Compound	Symmetry	System	Theory	EA [eV]
LaOBr	P4/nmm	(001) surface, ending in Br over La, from the bulk band edges	HSE06	2.55
BaCrO4	Pnma	(001) surface, ending in O over O and Ba, from the bulk band edges	HSE06	3.99
Na3Th(PO4)(P2O7)	P-1	(010) surface, ending in O over half a plane of Na and O, from the bulk band edges	r2SCAN	1.31
hexagonal As2 O6 Sr1	P6₃/mcm, #193	(101̄0) facet, top layer a half layer of SrO₂, then As, from the bulk band edges	HSE06	2.69
CdI2-type silicon(IV) sulfide	P3̄m1, #164	(0001) facet, top layer S, then Si, from the bulk band edges	HSE06	4.81
triclinic Nb2 S11 Tl4	P1̄, #2	(010) facet, top layer S, then Tl, S, S, S, Nb and S, from the bulk band edges	HSE06	3.44
CaZnSi₂O₆ clinopyroxene	-	(110) facet, top layer O, then Zn, from the bulk band edges	HSE06	2.36
brownmillerite Sr2In2O5	Ima2	(010) surface, ending in half a plane of O over O, from the bulk band edges	r2SCAN	4.19
Ba2BS6	P21/c	(001) surface, ending in Ba over S and S, from the bulk band edges	r2SCAN+rVV10	2.51
CoCl2·H2O	Pna21	(010) surface, ending in H over O, from the bulk band edges	r2SCAN+U+rVV10	3.62
monoclinic Fe1 O6 Sr2 Ta1	P2₁/c, #14	(101̄) facet, top layer 2 O, then O, from the bulk band edges	r2SCAN+U	3.78
monoclinic Al1 Cu1 S1 Te1	Cc, #9	(111̄) facet, top layer Cu, then S, from the bulk band edges	r2SCAN	3.28
tetragonal Ba3 Hf2 S7	I4/mmm, #139	(101) facet, top layer a half layer of Ba, then S, from the bulk band edges	HSE06	3.45
orthorhombic Ba2 N8 Si5	Pmn2₁, #31	(001) facet, top layer Si, then BaN₂, from the bulk band edges	HSE06	-0.83
Sr4PtZr3O12	P-1	(001) surface, ending in 2 O over 2 Zr, from the bulk band edges	r2SCAN	2.87
monoclinic As2 S2 Se1	P2₁/c, #14	(101) facet, top layer a half layer of As₂S₂, then AsSeS, from the bulk band edges	r2SCAN+rVV10	4.36